First-principles data

monoclinic Hf₂Ta₃VC₄ (space group C2) | DFT-LDA (remark: doubtful: it includes the strain energy of another functional's geometry) | enthalpy of mixing ΔH_mix from the Immm end members HfV₂C₂ and HfTa₂C₂: 19.92 meV atom⁻¹